Computed values

Crystal; Space group; Case; Functional; Remark; Result
Mg6STe4Se; C2; -; DFT-HSE06; -; "average distance from Se to its 6 nearest neighbors 2.814 angstrom; average distance from Te to its 6 nearest neighbors 2.936 angstrom"
In2Al3As2Sb3; Cm; Sn substituting for As (next to 1 Al and 3 In), 1 in 6; DFT-HSE06; -; "theoretical widest band gap in the vicinity of the Fermi level 0.682 eV; theoretical energy gap between occupied and unoccupied states 0.000 eV"
IrAsTe; P213; Ir_Te⁰ center, 48-atom cell, from the pure elements; r²SCAN+rVV10; doubtful: it includes the strain energy of another functional's geometry; defect formation energy 3.54 eV
Hf3Te; P1; S substituting for Te, 1 in 8; DFT-PBEsol; -; electronic DOS in a window of about ±0.4 eV centered on the Fermi energy 0.678 states/eV per atom
GaCa5Ge2; I4/mcm; Ge_Ga⁰ center, 32-atom cell; mBEEF; doubtful: the average over energy may be far from the value at the Fermi level itself, and can even change the other way; electronic DOS in a window of about ±0.4 eV centered on the Fermi energy 0.523 states/eV per atom
L21 GaCu2Sc; -; W_Sc center, 1 in 8; DFT-r2SCAN; -; electronic DOS in a window of about ±0.4 eV centered on the Fermi energy 0.293 states/eV per atom
VB3(11-20) surface; R-3m; 5.8 Å film; r²SCAN+D3(BJ); -; surface energy σ 3.76 J m⁻²
ordered Cd0.4Hg0.6S0.6Se0.4(010) surface; Imm2; 4.2 Å film; DFT-HSE06; -; electron affinity (EA) 3.87 eV
InPbCsBr4Cl2; C2; -; DFT-PBEsol; -; formation energy -1.29 eV atom⁻¹
Sn3Ge4(100) surface; C2/m; 14.1 Å film, hydrogen-capped; DFT-HSE06; -; theoretical E_gap 0.49 eV
Al3Ga4N7; R3m; C_N center (site 7 of 7), 14.3% C; DFT-HSE06; doubtful; "theoretical widest band gap in the vicinity of the Fermi level 1.586 eV; total magnetization of the cell 0.120 μB; maximum local spin moment 0.064 μB"
Ca2BaBr6(11-20) surface; P-31m; 11.0 Å film; DFT-HSE06; -; theoretical E_gap 5.49 eV
Al5GaP6; R3; Pb_Al center (site 2 of 3), 1 in 20; DFT-r2SCAN; -; "total magnetization of the cell 0.999 μB; maximum local spin moment 0.107 μB"
ordered Mg0.5Cd0.25Zn0.25Te(11-20) surface; R3m; 4.5 Å film; DFT-r2SCAN; -; VBM depth below vacuum 5.92 eV
Al3Y2Si2; C2/m; -; r²SCAN+SOC; -; theoretical E_gap 0.00 eV
Al2Ga4P3Sb3; Pm; V_P⁰ center (site 1 of 3), 24-atom cell, from the pure elements; DFT-PBEsol; -; defect formation energy 2.80 eV
Ag2CdSiS2Se2; Fmm2; -; DFT-HSE06; -; theoretical E_gap 1.53 eV
AuTaHf2; P4/mmm; -; DFT-r2SCAN; -; "length of lattice vector a 3.291 angstrom; lattice parameter c 7.268 angstrom"
Zn4Ca3; C2/m; In_Zn center (8-fold site), 1 in 20; DFT-r2SCAN; -; substitution energy E_sub -0.55 eV
VTi3C3(001) surface; Cmcm; 10.8 Å film; DFT (LDA); -; electronic DOS in a window of about ±0.2 eV centered on the Fermi energy 0.517 states/eV per atom
Cu9Ni2Li; P-3m1; -; DFT-r2SCAN; -; "electronic DOS in a window of about ±0.4 eV centered on the Fermi energy 0.412 states/eV per atom; shear modulus (VRH average) 52.66 GPa; Young's modulus (Voigt–Reuss–Hill average) 141.7 GPa; ΔE_mix vs. Pm-3m LiCu3 and Pm-3m NiCu3 -18.79 meV atom⁻¹; Voigt-Reuss-Hill Poisson ratio ν_VRH 0.346; polycrystalline P-wave velocity 5.105 km s⁻¹"
BiCu2LaO2Se2; P4mm; Sb_Se center (site 2 of 2), 1 in 8; PBEsol+U+D3; -; theoretical energy gap between occupied and unoccupied states 0.000 eV
Al2GeSe; Pmmm; -; optB88-vdW; -; volume 19.7 A^3/atom
zinc-blende AlP; F-43m; Te substituting for Al, 3.7% Te; DFT-PBEsol; doubtful; "total magnetization of the cell 0.239 μB; maximum local spin moment 0.026 μB"
NbAlSrO5; C2/c; V_Al⁰ center, 32-atom cell, from the pure elements; mBEEF; doubtful: it includes the strain energy of another functional's geometry; defect formation energy 12.06 eV
WTaN(11-20) surface; P3m1; 6.1 Å film; DFT-PBEsol; -; electron work function 3.79 eV
ordered LaIr2Sn1.5Ge0.5; P-4m2; Sn_Ir⁰ center (site 1 of 3), 30-atom cell; r²SCAN+SOC; -; electronic DOS in a window of about ±0.4 eV centered on the Fermi energy 0.536 states/eV per atom
KCsSiF6; F-43m; -; DFT-r2SCAN; -; CBM effective mass 0.55 m0
RhTa2C; R-3m; V_C⁰ center, 28-atom cell, from the pure elements; PET-OMAD-S (machine-learned potential); -; defect formation energy 2.15 eV
Ni2B; I4/mcm; Ga_B center, 1 in 8; DFT-HSE06; -; substitution energy E_sub 1.11 eV
VAlO4; F-43m; Ti_V center, 12.5% Ti; DFT-r2SCAN; -; "total magnetization of the cell 1 μB; maximum local spin moment 0.168 μB"
ordered GaTe0.5Se0.5; Pnma; -; r²SCAN+rVV10; doubtful: it includes the strain energy of another functional's geometry; formation energy -0.52 eV atom⁻¹